formula; symmetry; system; method; remark; result
tantalum carbide; Fm-3m, #225; point defect B_{i}, in 1 bar B2H6 + 1 bar H2, provided no compound precipitates; RPBE on rescaled r2SCAN geometries; not checked against measurements; "log10 of the solubility in B atoms per host atom (100 °C) -44.6; log10 of the solubility in B atoms per host atom (400 °C) -22.2; log10 of the solubility in B atoms per host atom (800 °C) -11.8"
molybdenum; Im-3m, #229; vacancy-trapped boron, exposed to B2H6 and H2 at 1 bar each, equilibrium vacancy population, compound formation suppressed; r²SCAN; not checked against measurements; "log10 of the solubility in B atoms per host atom (100 °C) -20.3; log10 of the solubility in B atoms per host atom (400 °C) -8.1; log10 of the solubility in B atoms per host atom (800 °C) -2.3"
ruthenium aluminide; Pm-3m, #221; point defect B_{i}, in 1 bar B2H6 + 1 bar H2, provided no compound precipitates; RPBE on rescaled r2SCAN geometries; "not checked against measurements; beyond the dilute limit, so only a formal value"; "log10 of the solubility in B atoms per host atom (400 °C) -0.8; log10 of the solubility in B atoms per host atom (800 °C) 1.5"
titanium trialuminide; I4/mmm, #139; point defect B_{i}, in 1 bar B2H6 + 1 bar H2, provided no compound precipitates; RPBE on rescaled r2SCAN geometries; not checked against measurements; log10 of the solubility in B atoms per host atom (100 °C) -7.0